{"compound": "AgCdAlTe3", "space_group": "Cm", "method": "r2SCAN", "r2SCAN Boltzmann-transport lattice thermal conductivity κl along the best-conducting direction at room temperature [W/m-K]": 2.24}
{"compound": "Mg2ZnBN3", "space_group": "P63/mmc", "method": "r2SCAN", "r2SCAN Boltzmann-transport lattice thermal conductivity κl along the best-conducting direction at room temperature [W/m-K]": 38.42}
{"compound": "AgInSnS4", "space_group": "Imma", "method": "r2SCAN", "r2SCAN Boltzmann-transport lattice thermal conductivity κl along the best-conducting direction at room temperature [W/m-K]": 2.45}
{"compound": "In4AsP3", "space_group": "I-42m", "system": "temperature: 300", "method": "r2SCAN+rVV10", "r2SCAN Boltzmann-transport lattice thermal conductivity κl along the best-conducting direction at room temperature [W/m-K]": 39.95, "Tr(κL)/3 of the isotopically pure material at room temperature (BTE, r2SCAN functional) [W/m-K]": 39.15, "relative weight of four-phonon processes in the scattering of heat-conducting phonons at room temperature (r2SCAN Boltzmann transport) [%]": 28.0, "κ-weighted median phonon MFP (r2SCAN, BTE, 300 K) [nm]": 837.3, "lattice contribution to the thermal conductivity along a at room temperature (Boltzmann transport, r2SCAN functional) [W/m-K]": 39.95, "lattice thermal cond. κ_latt ∥ b (T = 300 K, r2SCAN, Boltzmann eq.) [W/m-K]": 39.95}
{"compound": "SiTe", "space_group": "R3m", "system": "temperature: 300", "method": "r2SCAN+rVV10", "remark": "without scattering by electrons", "r2SCAN Boltzmann-transport lattice thermal conductivity κl along the best-conducting direction at room temperature [W/m-K]": 7.31, "Tr(κL)/3 of the isotopically pure material at room temperature (BTE, r2SCAN functional) [W/m-K]": 6.81, "lattice contribution to the thermal conductivity along a at room temperature (Boltzmann transport, r2SCAN functional) [W/m-K]": 7.31, "lattice thermal cond. κ_latt ∥ b (T = 300 K, r2SCAN, Boltzmann eq.) [W/m-K]": 7.31, "lattice thermal conductivity along the c axis at room temperature (BTE, r2SCAN) [W/m-K]": 5.36}
{"compound": "3C-GaP", "system": "temperature: 300, grain: 1", "method": "r2SCAN", "r2SCAN Boltzmann-transport lattice thermal conductivity κl along the best-conducting direction at room temperature [W/m-K]": 101.93, "Tr(κL)/3 of the isotopically pure material at room temperature (BTE, r2SCAN functional) [W/m-K]": 112.82, "relative weight of four-phonon processes in the scattering of heat-conducting phonons at room temperature (r2SCAN Boltzmann transport) [%]": 14.9, "κ-weighted median phonon MFP (r2SCAN, BTE, 300 K) [nm]": 730.3, "lattice contribution to the thermal conductivity along a at room temperature (Boltzmann transport, r2SCAN functional) [W/m-K]": 101.93, "lattice thermal cond. κ_latt ∥ b (T = 300 K, r2SCAN, Boltzmann eq.) [W/m-K]": 101.93, "measured": "thermal conductivity = 110 W/(m K) (298 K, undoped)"}
{"compound": "CaAu2O4", "space_group": "I41/a", "method": "r2SCAN", "r2SCAN Boltzmann-transport lattice thermal conductivity κl along the best-conducting direction at room temperature [W/m-K]": 11.99}
{"compound": "SnSi2O6", "space_group": "C2/c", "method": "r2SCAN", "r2SCAN Boltzmann-transport lattice thermal conductivity κl along the best-conducting direction at room temperature [W/m-K]": 16.31}
{"compound": "RuGa2", "space_group": "Fddd", "method": "r2SCAN+rVV10", "r2SCAN Boltzmann-transport lattice thermal conductivity κl along the best-conducting direction at room temperature [W/m-K]": 11.33}
{"compound": "CaGa4O7", "space_group": "C2/c", "method": "r2SCAN", "r2SCAN Boltzmann-transport lattice thermal conductivity κl along the best-conducting direction at room temperature [W/m-K]": 9.54}
{"compound": "alpha-Ga4GeO8", "method": "r2SCAN", "r2SCAN Boltzmann-transport lattice thermal conductivity κl along the best-conducting direction at room temperature [W/m-K]": 22.55}
{"compound": "CuAlTeSe", "space_group": "Cc", "method": "r2SCAN", "r2SCAN Boltzmann-transport lattice thermal conductivity κl along the best-conducting direction at room temperature [W/m-K]": 7.15, "κL(isotopically pure)/κL(natural) − 1 (r2SCAN, 300 K) [%]": 1.25}
{"compound": "Y3ScS6", "space_group": "R-3", "method": "r2SCAN+rVV10", "r2SCAN Boltzmann-transport lattice thermal conductivity κl along the best-conducting direction at room temperature [W/m-K]": 5.42}
{"compound": "rock-salt YN", "method": "r2SCAN", "r2SCAN Boltzmann-transport lattice thermal conductivity κl along the best-conducting direction at room temperature [W/m-K]": 21.26, "ratio of polycrystalline to single-crystal lattice thermal conductivity for 50 nm grains at room temperature in r2SCAN [%]": 52.4}
{"compound": "AgZn2AlO4", "space_group": "I-42m", "method": "r2SCAN", "r2SCAN Boltzmann-transport lattice thermal conductivity κl along the best-conducting direction at room temperature [W/m-K]": 4.56}
{"compound": "MgGa2SnN4", "space_group": "I-42m", "method": "r2SCAN", "r2SCAN Boltzmann-transport lattice thermal conductivity κl along the best-conducting direction at room temperature [W/m-K]": 69.71}
{"compound": "Sr2(CN2)Cl2", "space_group": "C2/m", "method": "r2SCAN", "r2SCAN Boltzmann-transport lattice thermal conductivity κl along the best-conducting direction at room temperature [W/m-K]": 4.79}
{"compound": "NdGaTe2", "space_group": "R-3m", "system": "temperature: 300", "method": "r2SCAN+rVV10", "remark": "without scattering by electrons", "r2SCAN Boltzmann-transport lattice thermal conductivity κl along the best-conducting direction at room temperature [W/m-K]": 1.35, "Tr(κL)/3 of the isotopically pure material at room temperature (BTE, r2SCAN functional) [W/m-K]": 1.28, "lattice contribution to the thermal conductivity along a at room temperature (Boltzmann transport, r2SCAN functional) [W/m-K]": 1.35, "lattice thermal cond. κ_latt ∥ b (T = 300 K, r2SCAN, Boltzmann eq.) [W/m-K]": 1.35, "lattice thermal conductivity along the c axis at room temperature (BTE, r2SCAN) [W/m-K]": 1.11}
{"compound": "PbZrO4", "space_group": "P2/c", "system": "temperature: 300", "method": "r2SCAN", "r2SCAN Boltzmann-transport lattice thermal conductivity κl along the best-conducting direction at room temperature [W/m-K]": 10.80, "Tr(κL)/3 of the isotopically pure material at room temperature (BTE, r2SCAN functional) [W/m-K]": 9.16, "relative weight of four-phonon processes in the scattering of heat-conducting phonons at room temperature (r2SCAN Boltzmann transport) [%]": 3.2, "κ-weighted median phonon MFP (r2SCAN, BTE, 300 K) [nm]": 47.2, "lattice contribution to the thermal conductivity along a at room temperature (Boltzmann transport, r2SCAN functional) [W/m-K]": 9.80, "lattice thermal cond. κ_latt ∥ b (T = 300 K, r2SCAN, Boltzmann eq.) [W/m-K]": 7.20}
{"compound": "cubic perovskite RbZnF3", "space_group": "Pm-3m", "system": "temperature: 300", "method": "r2SCAN", "r2SCAN Boltzmann-transport lattice thermal conductivity κl along the best-conducting direction at room temperature [W/m-K]": 3.63, "Tr(κL)/3 of the isotopically pure material at room temperature (BTE, r2SCAN functional) [W/m-K]": 3.66, "relative weight of four-phonon processes in the scattering of heat-conducting phonons at room temperature (r2SCAN Boltzmann transport) [%]": 10.7, "κ-weighted median phonon MFP (r2SCAN, BTE, 300 K) [nm]": 6.6, "lattice contribution to the thermal conductivity along a at room temperature (Boltzmann transport, r2SCAN functional) [W/m-K]": 3.63, "lattice thermal cond. κ_latt ∥ b (T = 300 K, r2SCAN, Boltzmann eq.) [W/m-K]": 3.63}
{"compound": "sphalerite-type CdTe", "system": "temperature: 300", "method": "r2SCAN+rVV10", "r2SCAN Boltzmann-transport lattice thermal conductivity κl along the best-conducting direction at room temperature [W/m-K]": 5.58, "Tr(κL)/3 of the isotopically pure material at room temperature (BTE, r2SCAN functional) [W/m-K]": 5.72, "relative weight of four-phonon processes in the scattering of heat-conducting phonons at room temperature (r2SCAN Boltzmann transport) [%]": 35.1, "κ-weighted median phonon MFP (r2SCAN, BTE, 300 K) [nm]": 158.0, "lattice contribution to the thermal conductivity along a at room temperature (Boltzmann transport, r2SCAN functional) [W/m-K]": 5.58, "lattice thermal cond. κ_latt ∥ b (T = 300 K, r2SCAN, Boltzmann eq.) [W/m-K]": 5.58, "measured": "thermal conductivity = 0.06 W/(cm K) (zincblende)"}
{"compound": "Rb3LaSb2O6", "space_group": "P-3m1", "method": "r2SCAN+rVV10", "r2SCAN Boltzmann-transport lattice thermal conductivity κl along the best-conducting direction at room temperature [W/m-K]": 1.95}
{"compound": "K2S3", "space_group": "Cmc21", "method": "r2SCAN", "r2SCAN Boltzmann-transport lattice thermal conductivity κl along the best-conducting direction at room temperature [W/m-K]": 1.00}
{"compound": "pyrochlore Ho2Sn2O7", "method": "r2SCAN", "r2SCAN Boltzmann-transport lattice thermal conductivity κl along the best-conducting direction at room temperature [W/m-K]": 3.26}